We ran r2SCAN on HSE06 geometries on the Li_i–N_O center in m-HfO2 (charge -1, spin 1/2, on the O site with 4 Hf at a mean 2.20 Å, about C1 symmetry, nucleus: O with 4 Hf at 2.10 to 2.27 Å, 2.22 Å from the atom with the most spin) (remark: this charge is never the stable one; the sign means little, as η is near 1) and found that its quadrupole coupling eQVzz/h of ¹⁷O is -0.42 MHz. We ran DD-PBE0 on HSE06 geometries on Y on Hf's site next to a vacancy of O in HfZrO4 in Pc (polar orthorhombic phase, Hf and Zr in alternate (001) planes, charge 0, spin 1/2, on the O site with 2 Hf and 1 Zr at a mean 2.11 Å, about C1 symmetry, nucleus: O with 2 Hf at 2.08 to 2.34 Å and 2 Zr at 2.17 to 2.22 Å, 2.22 Å from the atom with the most spin) (remark: the sign means little, as η is near 1) and found that its quadrupole coupling eQVzz/h of ¹⁷O is 0.95 MHz. We ran r2SCAN on HSE06 geometries on C on O's site next to Si on Al's site in α-Al2O3 in R-3c (charge +2, spin 1/2, about C1 symmetry, nucleus: O with 3 Al at 1.88 to 2.00 Å and 1 Si at 1.92 Å, 2.75 Å from the atom with the most spin) and found that its quadrupole coupling eQVzz/h of ¹⁷O is 3.03 MHz and its net spin on the atom (in its Voronoi cell) is 0.020 electrons. We ran r2SCAN on HSE06 geometries on Tc on Si's site in α-quartz SiO2 in P3221 (charge 0, spin 1/2, about C2 symmetry, nucleus: O with 1 Si at 1.62 Å and 1 Tc at 1.86 Å, 1.86 Å from the atom with the most spin, mean of 2 alike) (remark: the ground state is unsure) and found that its quadrupole coupling eQVzz/h of ¹⁷O is -4.90 MHz and its net spin on the atom (in its Voronoi cell) is 0.051 electrons.